With r2SCAN meta-GGA, we obtain for Cu segregant at the Σ11 (113)[1-10] STGB in fcc Ir (substituting on the most compressed Ir site, one solute atom per 0.86 nm²) (remark: this method missed its lab check) a segregation energy from a substitutional site in bulk Ir (negative if bound) of -0.08 eV.